formula & symmetry & system & theory & result \\
\hline
Ir3Co & Cmmm & +2.25% biaxial strain in the (001) plane & PW91 & magnetic moment per atom 0.00 Bohr magnetons per atom \\
orthorhombic Hg$_3$Cd$_3$STe$_5$ & Pmmm, orthorhombic & - & MACE-MPA-0 (machine-learned potential) & mean atomic volume 28.2 Å³ per atom \\